First-principles data

crystal & space group & system & functional & remark & calculated band gap [eV] \\
\hline
monoclinic Ag₃AlS₄ (silver aluminum sulfide) & Pc, #7 & - & DFT (PBEsol) & - & 0.00 \\
trigonal Li-Th-Bi compound Li₂ThBi₂ & P3̄m1, #164 & at 1 gigapascals & HSE06 hybrid DFT & - & 0.63 \\
rhombohedral In₂Sr₃O₄Te₂ & R3̄m, #166 & at 6 gigapascals & HSE06+D3(BJ) & doubtful: it relaxed to a cell whose proportions differ from the given one's by over 8% & 0.00 \\
C2H6Hg2O6S2 & C2/c & at 3 GPa & HSEsol+SOC & - & 4.27 \\
orthorhombic MgSn₂As₂ (magnesium tin arsenide) & Cmc2₁, #36 & uniaxial strain ∥ [100]: +2%, transverse dimensions constant & HSE06 hybrid DFT & - & 0.00 \\
orthorhombic CoPtNi₂Si₅ (cobalt platinum nickel silicide) & Imm2, #44 & - & HSE06 hybrid DFT & - & 0.00 \\
orthorhombic AuAgRb₂Cl₅F & Fmm2, #42 & cell parameters taken from Cs₂AgAuCl₅F & ωB97X & - & 6.57 \\
orthorhombic PdPtSe₄ (palladium platinum selenide) & Pca2₁, #29 & - & HSE06 hybrid DFT & - & 0.00 \\